* LaSc$_{0.75}$Al$_{0.25}$O$_3$/Ba$_{0.5}$Ca$_{0.5}$Zr$_{0.25}$Hf$_{0.75}$O$_3$ heterostructure, (001) orientation, at the in-plane lattice constant of SrZr$_{0.75}$Sn$_{0.25}$O$_3$: a dielectric-dependent hybrid with spin–orbit coupling hole barrier from the first layer into the second 0.565 eV, calculated first layer's gap 6.18 eV, calculated second layer's gap 5.91 eV
* LaInO$_3$/BaZrO$_3$ heterostructure, (001) orientation, at the in-plane lattice constant of BaZrO$_3$: a dielectric-dependent hybrid with spin–orbit coupling hole barrier from the first layer into the second 0.288 eV, calculated first layer's gap 4.64 eV, calculated second layer's gap 5.16 eV
* GaN/Ga$_{0.3125}$Al$_{0.6875}$N heterostructure, (10$\bar{1}$0) orientation, at the in-plane lattice constant of GaN: HSE06 with spin–orbit coupling (remark: this method failed a lab check: barrier for holes) hole barrier from the first layer into the second 0.361 eV
* β-Al0.75In0.5Ga0.75O3/β-Al1.25In0.25Ga0.5O3 on β-Ga2O3(−201): a dielectric-dependent hybrid with spin–orbit coupling (remark: this method failed a lab check: barrier for holes) hole barrier from the first layer into the second 0.439 eV
* β-Al0.75In0.25GaO3/β-Ga2O3 on β-Al0.75Ga1.25O3(001): a dielectric-dependent hybrid with spin–orbit coupling (remark: this method failed a lab check: barrier for holes) hole barrier from the first layer into the second 0.0102 eV
* AgNbO$_3$/CaGe$_{0.5}$Zr$_{0.5}$O$_3$ heterostructure, (001) orientation, at the in-plane lattice constant of KSbO$_3$: a dielectric-dependent hybrid with spin–orbit coupling hole barrier from the first layer into the second 1.29 eV, calculated first layer's gap 2.27 eV, calculated second layer's gap 6.31 eV
* β-Ga$_{0.75}$Al$_{1.25}$O$_3$/β-Al$_{0.75}$In$_{0.5}$Ga$_{0.75}$O$_3$ heterostructure, (010) orientation, at the in-plane lattice constant of β-Al$_{0.5}$Ga$_{1.5}$O$_3$: a dielectric-dependent hybrid with spin–orbit coupling (remark: this method failed a lab check: barrier for holes) hole barrier from the first layer into the second -0.158 eV
* Ga0.8125Al0.1875N/GaN heterostructure, (10$\bar{1}$0) orientation, at the in-plane lattice constant of Ga0.8125Al0.1875N: HSE06 with spin–orbit coupling (remark: this method failed a lab check: barrier for holes) hole barrier from the first layer into the second -0.143 eV